First-principles data

Task: estimate the PBEsol on HSE06 geometries result for In-site vanadium in bixbyite indium oxide (space group Ia3̄, no. 206) (charge +1, spin 1/2, on the In site with 6 O at a mean 2.19 Å, about C2 symmetry, nucleus: In with 6 O at 2.11 to 2.38 Å, 3.39 Å from the atom with the most spin, mean of 2 alike) (remark: the isotropic part lacks core polarization).
Answer: Fermi contact hyperfine parameter a of ¹¹⁵In 47.2 MHz and ¹¹⁵In dipolar hyperfine coupling T (A∥ = A_iso + 2T) 0.41 MHz